Simulation summary

one Al atom on free-standing graphene with a four-atom hole (one C and its three neighbours) (at its deepest site) was studied in r²SCAN+rVV10, where its perpendicular distance from the mid-plane of the sheet equals 0.10 angstrom, its Q_B(Al) equals 2.20 e, its Hirshfeld magnetic moment of Al equals 0.03 Bohr magnetons, its net spin moment equals 3 Bohr magnetons and its shortest Al–C interatomic distance equals 1.85 angstrom.
the gas-phase reaction Cu(acac)(OH2) → Cu(acac) + H2O (acac: acetylacetonato) was studied in ωB97M-V//PBE0-D3(BJ) (remark: this method missed its lab check), where its bond dissociation enthalpy at 298 K equals 65.9 kJ/mol, its reaction free energy at 298 K and 1 bar equals 29 kJ/mol, its reaction free energy at 500 K and 1 bar equals 2 kJ/mol and its reaction free energy at 700 K and 1 bar equals -23 kJ/mol.
Within PBE0-D3(BJ)//ωB97X-D3(BJ), the gas-phase dissociative ionization e⁻ + TeOF4 → TeF4⁺ + O + 2 e⁻ (remark: not checked against measurements) is found to have a thermodynamic energy threshold E_thr at 0 K of 13.70 eV.
*N2H4 + *I → *NH2NH + *HI on Mo(110) was studied in rev-vdW-DF2 (remark: not checked against measurements), where its energy of reaction with all species adsorbed separately equals 1.19 eV.
Within DD-r²SCAN, Pd incorporated on the Zn sublattice in ZnO (net spin 2 μB at charge 0 and 1 μB at charge -1) is found to have a ΔQ (0/-1) of 4.02 amu^½ Å and a maximum atomic displacement between charge states 0 and -1 of 0.35 angstrom.
Within hybrid DFT (HSE06), Ga on the N site in GaN (charge -1, spin 1/2, about Cs symmetry, nucleus: Ga with 3 N at 1.97 to 1.98 Å and 1 Ga at 2.20 Å, 2.2 Å from the atom with the most spin) (remark: the isotropic part lacks core polarization) is found to have a gallium-69 hyperfine parameter along the principal axis of weakest coupling of -38.3 MHz, a gallium-69 hyperfine parameter along the principal axis of second-strongest coupling of -50.1 MHz and a ⁶⁹Ga A-tensor eigenvalue of largest magnitude of -51.8 MHz.
Within HSE06 on r²SCAN geometries, an H atom (neighbours Zn at 1.67 Å (which has 3 O), Zn at 1.73 Å (3 O); nearest O at 2.47 and 2.55 Å) at interstitial H (charge -1; as H on metal; nearest metals Zn at 1.7 Å, Zn at 1.7 Å, Zn at 2.6 Å, Zn at 2.8 Å and Zn at 3.3 Å) in amorphous InGaZnO4 (remark: such values missed their lab check, which had only other elements; a learned potential made the glass; usually not the lowest form at this charge; includes a lasting rearrangement of the glass) is found to have a ²H C_Q of 0.073 MHz and an EFG asymmetry parameter η of 0.17.
Within DFT (r2SCAN), an In atom (bonded to 5 O at 2.08 to 2.24 Å) in amorphous In2O3 (defect-free, quenched sample 4) (remark: such values missed their lab check, which had only other elements; a learned potential made the glass; the sign means little, as η is near 1) is found to have a QCC C_Q for In-115 of 114 MHz and an EFG asymmetry parameter η of 0.93.
Within LAK with a full core hole on r²SCAN geometries, an O atom (neighbours In at 2.01 Å (which has 4 O), In at 2.17 Å (6 O), In at 2.30 Å (6 O), Zn at 2.32 Å (5 O); 2.28 Å from the defect) at an O vacancy (charge +2; the missing O was bonded to 2 In and 1 Zn; nearest metals Zn at 2.0 Å, In at 2.4 Å, In at 2.6 Å, In at 3.1 Å and Zn at 3.1 Å) in amorphous In-Ga-Zn oxide (In:Ga:Zn = 4:2:3) (1 eV broadening, energy scale calibrated to ZnO's measured peak) (remark: not checked against measurements; a learned potential made the glass) is found to have a peak absorption cross section at the oxygen K edge (1st peak out of 3) of 0.99 Mb, an O K-edge XAS peak cross-section (peak 2 of 3) of 0.53 Mb and a photoabsorption cross-section σ at the 3rd of 3 O K-edge peaks of 0.53 Mb.
Within transition-state theory on r²SCAN+rVV10 (no better than guessing on published processes), the initial uptake of bis(ethylcyclopentadienyl)ruthenium after the inhibitor (dimethylamino)trimethylsilane (100 Pa; a layer with a one-molecule gap in each cell wherever it stays) on clean Ru(0001) vs. hydroxylated m-ZrO2(-111) with 4.5 bridging OH/nm² (precursor at 10 Pa) (remark: this method missed its lab check on sticking probabilities; first steps on ideal surfaces, not a film's selectivity; this approach missed its lab check on selectivity; uptake on Ru(0001) may be too high) is found to have a decadic logarithm of the uptake rate ratio r(Ru(0001))/r(ZrO2) at 150 °C of 31.7.
diffusion of the interstitial C along the coincidence interface of tetragonal WSi2(110) with Ti-terminated TiN(111) (matched at 4:9 surface cells, rotated by 0.2°, TiN strained by 1.2% and 0.4%) was studied in RPBE (remark: the same calculation in r2SCAN missed its lab check; an idealized interface), where its migration energy along [-111] equals 1.82 eV, its migration barrier in the plane, perpendicular to [-111] equals 1.82 eV, its lowest-direction migration energy relative to bulk equals 1.02 eV and its migration barrier in the easiest direction minus the bulk's, plus the segregation energy equals -2.36 eV.
Within rev-vdW-DF2, the band of the Hf-F stretch of F bonded to Hf (mixed with the antisymmetric Hf-O stretch of O bonded to three Hf; one mode per cell) on amorphous HfO2 with 6.7 × 10¹⁴ F atoms/cm² (1.2 nm² cell) (remark: such values missed their lab check in r2SCAN+rVV10; one small patch, and a learned potential made the glass) is found to have an ω_harm of 629 cm⁻¹.